CH3C(CH2)NCH2 on the Ni/Si-terminated NiSi(010) surface (b < a < c setting) by RPBE//rev-vdW-DF2 (remark: the same calculation in rev-vdW-DF2 missed its lab check on binding energies) => harmonic ΔG_ads at 200 °C, 10 Pa -0.63 eV, harmonic ΔG_ads at 300 °C, 10 Pa -0.33 eV, harmonic ΔG_ads at 400 °C, 10 Pa -0.02 eV
In2O3 with an amorphous structure, In atom (bonded to 6 O; 3.87 Å from the defect) at an O vacancy with one H 3.8 Å away (charge -1; as H on metal; the missing O was bonded to 3 In; the metals nearest to the vacant site are In at 1.8 Å, In at 1.9 Å, In at 2.2 Å, In at 3.5 Å and In at 3.5 Å) by r²SCAN (remark: not checked against measurements; a learned potential made the glass; it may ionize in a larger cell; metals trap two of the electrons, and in HSE06 such forms are almost never as stable as charge +1; without the cell's charged background, about 0.2 eV higher per unit of positive charge; with the core hole its sign may differ) => In 1s BE shift (initial state only) vs. mean In BE of the defect-free film -0.10 eV, defect-induced initial-state shift in the In 1s binding energy of the same atom 0.02 eV
HF + Si(OH)3(CF3) reaction yielding CHF3 + SiF(OH)3 in water, undissociated molecules at 1 mol/L in pure water, no explicit solvent by ωB97M-V/SMD//B3LYP-D4 (remark: checked against only a few measurements; the continuum hydrates HF too weakly) => ΔG of reaction (25 °C) -169.1 kJ/mol, change in electronic energy on reaction -169.1 kJ/mol
amorphous oxide with a metal composition of In:Ga:Zn = 1:3:6, O atom (bonded to 3 Zn; 3.86 Å from the defect) at interstitial H (charge +1; as a hydroxyl; nearest metals Zn at 2.5 Å, Zn at 2.5 Å, Zn at 2.6 Å, Ga at 3.1 Å and In at 3.6 Å) by r²SCAN (remark: not checked against measurements; a learned potential made the glass; includes a lasting rearrangement of the glass; without the cell's charged background, about 0.2 eV higher per unit of positive charge; with the core hole its sign may differ) => O 1s BE shift (initial state only) vs. mean O BE of the defect-free film -0.51 eV, defect-induced initial-state shift in the O 1s binding energy of the same atom 0.09 eV